Simulation summary

MoO2Br2 + CH3CH2I + H2 thermal ALD of Mo on an Mo(110) substrate, reactants dosed in the order listed, doses: 10 Pa for 2 s then 100 Pa for 10 s then 100 Pa for 10 s, with 5 s purges by a mean-field microkinetic model on optB88-vdW//rev-vdW-DF2 (worse than guessing on published processes) (remark: this model missed its lab check; saturation is unsure, as dense layers rebuild the surface; no growth of Mo; that may be false, as this functional puts deposition too far uphill) -> net Mo atom uptake per ALD cycle at 100 °C 0.00 atoms/nm², net Mo atom uptake per ALD cycle at 200 °C 0.00 atoms/nm², net Mo atom uptake per ALD cycle at 300 °C 0.00 atoms/nm²
fluorinated β-Ga2O3(010), with 2.9 terminal F and 8.7 bridging F per nm², etch step HF(g) → F (on 1 Ga) + H (on 1 O) (HF splitting its H-F bond, starting over Ga and O), lateral cell size: 1.37 nm² by rev-vdW-DF2//r2SCAN+rVV10 (remark: not checked against measurements; a higher saddle may lie on the way; the surface is metastable, as it has a lower form) -> E_act (adsorbed reactants → TS) 1.00 eV, ΔE‡ measured from the separated reactants -0.17 eV, backward barrier 0.22 eV
the gas-phase dissociative electron attachment e⁻ + RhF2Cl → RhF2⁻ + Cl by CCSD(T)//ωB97X-D3(BJ) (remark: not checked against measurements) -> thermodynamic threshold energy at 0 K -0.69 eV
indium(III) arsenide [F-43m], N_As at the ISF on the (111) plane, 0 charge state, referenced to the corresponding site in the bulk by PBEsol on rescaled r2SCAN geometries (VASP) (remark: not checked against measurements) -> relative defect energy ΔE at a hexagonal (h) site 0.4 Å from the fault mid-plane towards the anion-polar face -0.003 eV, site energy ΔE in a hexagonal (h) stacking environment, 3.1 Å from the centre of the planar defect towards the cation-terminated face -0.008 eV
wet-chemical step in which aqueous HF2⁻ breaks the Si-Cl bond on post-halogen-etch silicon (modeled as the cluster Si(SiH3)3-Cl), adduct-free direct pathway, 1 M etchant, 3 added explicit waters by ωB97M-V/SMD//B3LYP-D4 (remark: this method missed its lab check; no saddle was found, so a constrained structure stands in for it) -> electronic energy of the transition state relative to the separated reactants (Si-F forms and Si-Cl breaks) 9.0 kJ/mol
T-phase (P42/nmc) Hf0.5Zr0.5O2 (112) film with 8 layers of metal ions and vacuum on both sides, indexed on a 3.6 × 3.6 × 5.2 Å cell, Hf and Zr in alternate planes, in-plane lattice relaxed, with areas as cut, bare by PBEsol on r2SCAN+rVV10 geometries (remark: not checked against measurements) -> bulk energy of the parent phase with respect to monoclinic P21/c bulk 106.6 meV per cation
scission of chemisorbed SiH2F into adsorbed SiH2 and adsorbed F on CsCl-type RuSi(110) with Ru/Si termination by harmonic transition-state theory on optB88-vdW//rev-vdW-DF2 (remark: the same calculation in rev-vdW-DF2 missed its lab check on barriers) -> log10 k_fwd (s⁻¹) at 200 °C 3.9, log10 k_fwd (s⁻¹) at 300 °C 5.4, log10 k_fwd (s⁻¹) at 400 °C 6.4, log10 of the reverse reaction rate per site in s⁻¹ at unit coverages and 300 °C 11.3
hydroxylated monoclinic ZrO2(-111) with 4.5 bridging OH nm⁻², reaction O-H* + Zr(NMe2)4 → O-Zr(NMe2)3* + HNMe2 (Zr(NMe2)4 = tetrakis(dimethylamido)zirconium) at a full inhibitor layer of (dimethylamino)trimethylsilane (bound by SiMe3(NMe2) + H* → SiC3H9* + C2H7N; 3.0 per nm²), less one molecule per cell,, supercell area 1.33 nm², p_gas = 10 Pa by transition-state theory on rev-vdW-DF2//r2SCAN+rVV10 (remark: not checked against measurements; a higher saddle may lie on the way; an unconfirmed saddle; with estimated vibrations) -> log10(r_net / s⁻¹) per site at 150 °C, competing reactions neglected -4.4, log10(r_net / s⁻¹) per site at 250 °C, competing reactions neglected -4.7, log10(r_net / s⁻¹) per site at 350 °C, competing reactions neglected -5.0
clean Cu(111), F atom (bonded to 3 Cu of the surface) of reacted GeF4 (split into F3Ge (on Cu) and F (on Cu)), at a coverage of 1.14/nm² by RPBE ΔSCF on r2SCAN+rVV10 geometries (remark: its lab check passed, but had no case like this; other products may be lower) -> F 1s core-level binding energy relative to EF (calibrated against one experimental peak) 683.08 eV
elementary step H2* + F* → HF* + H* on Al3Ta(110) with Al termination by RPBE//rev-vdW-DF2 -> activation barrier with respect to the separately adsorbed reactants 1.46 eV
CCCC* → 2 C2* on Si-terminated NbSi2(10-12) by rev-vdW-DF2 (remark: this method missed its lab check) -> activation barrier relative to the adsorbed reactant 1.36 eV
the reaction cyclo[C(CC)CHCHC(CH)CHCH]* → cyclo[C(C)CHCHC(CC)CHCH]* + H* on Ru(0001) by harmonic transition-state theory on RPBE//rev-vdW-DF2 -> log10 k_fwd (s⁻¹) at 200 °C 8.5, log10 k_fwd (s⁻¹) at 300 °C 9.3, log10 k_fwd (s⁻¹) at 400 °C 10.0, log10 of the reverse reaction rate per site in s⁻¹ at unit coverages and 300 °C 7.1
amorphous TiO2 with 4.1 OH per nm², reaction O-[C5H13O2Si]* + MoO2Cl2 → O-MoOCl2(O[C5H13O2Si])* at a full inhibitor layer of trimethoxy(propyl)silane (bound by Si(nPr)(OMe)3 + H* → SiC5H13O2* + CH4O; 2.0 per nm²), 1.46 nm² cell by optB88-vdW//r2SCAN+rVV10 (remark: not checked against measurements; one patch of a glass that a learned potential made) -> reaction energy to the adsorbed products, relative to the separated reactants -0.60 eV
amorphous InGaZnO4, Ga atom (bonded to 4 O; 2.39 Å from the defect) at interstitial H (charge -1; as a hydroxyl; nearest metals Zn at 2.3 Å, Ga at 2.4 Å, Zn at 2.6 Å, Ga at 2.7 Å and Zn at 2.7 Å) by HSE06 on r2SCAN geometries (remark: such values missed their lab check; a learned potential made the glass; the structure isn't a minimum in HSE06; it may ionize in a larger cell; metals trap two of the electrons, and in HSE06 such forms are almost never as stable as charge +1; includes a lasting rearrangement of the glass) -> NQCC C_Q for Ga-71 26.7 MHz
cubic indium(III) phosphide [F-43m], silicon replacing indium paired with antisite phosphorus on the indium sublattice, charge +1, Cs symmetry, local vibrational mode: the 8th highest of 10 found about its light atoms, in a phonon gap by r2SCAN meta-GGA (remark: the defect has a further local mode, which wasn't calculated; further local modes may be missing) -> angle between ⟨111⟩ and the displacement of the defect Si atom 16 deg
S at the Σ5 (210)[001] symmetric tilt grain boundary in fcc Rh, interstitial occupancy, solute areal density of 3.1×10¹⁴ cm⁻² by LAK + Landauer transport (remark: the same calculation in r2SCAN missed its lab check on pure metals' clean boundaries; the solute changed the boundary's structure; may not be converged) -> impurity-induced excess boundary resistance (resistance × area) 0.133 fΩ m², resistance–area product (RA) 0.434 fΩ m², average reflection probability R 50.7 %, ballistic Landauer conductance per unit area 1.168 ×10¹⁵ S/m²
gas-phase reaction ZrCp(NMe2)3 + H2O → Zr(NMe2)3(OH) + CpH by transition-state theory on ωB97M(2)//PBE0-D3(BJ) (remark: not checked against measurements; the barrier from the reactants' complex may be much higher) -> log10 k_eff (s⁻¹) per molecule at 100 Pa co-reactant pressure and 200 °C -7.1, log10 k_eff (s⁻¹) per molecule at 100 Pa co-reactant pressure and 300 °C -5.4, log10 k_eff (s⁻¹) per molecule at 100 Pa co-reactant pressure and 400 °C -4.3
gaseous CF3OCH3⁻, doublet, in loosely held pieces, anion of: methyl trifluoromethyl ether by ωB97X-D3(BJ) -> stockholder (Hirshfeld) charge on O -0.44 e, Hirshfeld net atomic charge on each fluorine -0.21 e, integrated spin density on the O atom (Hirshfeld partitioning) 0.00, spin population (Hirshfeld) of each fluorine atom 0.00
P21/c ZrO2 with 12.5% of the cations replaced by Er, charge-balanced by O vacancies at 3.12% site concentration, fully relaxed Zr28Er4O62 supercell, one special quasi-random structure by DFT (PBEsol) (remark: not checked against measurements) -> shortest axis of the pseudocubic unit cell 5.173 Å, middle pseudocubic lattice parameter 5.220 Å, longest pseudocubic lattice parameter 5.323 Å
bond-breaking step that turns adsorbed Al(CH3)Cl into adsorbed Al(CH3) plus chlorine adatom on Al/Ir-terminated IrAl(110) by r2SCAN+rVV10//rev-vdW-DF2 (remark: the same calculation in rev-vdW-DF2 missed its lab check) -> activation barrier relative to the adsorbed reactant 0.14 eV
CuSe [Cmcm], r2SCAN structure, axes a < b < c by DFT (PBEsol) -> Sharvin conductance per unit area through the (111) plane 0.378 ×10¹⁵ S/m²
gaseous ZnMeF by PBE0-D3(BJ) -> Zn-C bond length (central atom to ligand) 1.899 Å, Zn-F bond length (central atom to ligand) 1.741 Å, intrinsic atomic orbital charge on the central Zn 1.31 e, Bader charge of the central Zn atom 1.03 e
gas-phase ligand-exchange reaction Co(CH2CHCH2)(CO)3 + AlCl3 → CoCl(CO)3 + Al(CH2CHCH2)Cl2 by r2SCAN-D4//ωB97X-D3(BJ) (remark: not checked against measurements) -> enthalpy of reaction at 298 K 128.7 kJ/mol
the gas-phase ion-pair formation e⁻ + iPrNH2 → (CH3)2CNH2⁺ + H⁻ + e⁻, parent molecule: isopropylamine by r2SCAN-D4//ωB97X-D3(BJ) (remark: not checked against measurements) -> thermodynamic threshold energy at 0 K 8.25 eV